Task: estimate the vdW-DF3-opt1 result for AuPt (space group No. 59).
Answer: density of states within about 0.2 eV of the Fermi energy 0.959 states/eV per atom and mean carrier speed at the Fermi energy 3.609 10⁵ m/s

Q: What does r²SCAN give for TiTaCuC (space group No. 160) (lattice fixed to that of TiTaAuC)?
A: The density of states within about 0.2 eV of the Fermi energy is 0.462 states/eV per atom, the mean carrier speed at the Fermi energy is 2.628 10⁵ m/s, the ħω_p (directional average) is 2.463 eV, the free-carrier plasma energy in the ab plane is 2.747 eV, the unscreened plasma frequency along c is 1.764 eV and the mean ρ$_0$ × λ over crystal directions is 26.23 10⁻¹⁶ Ω m².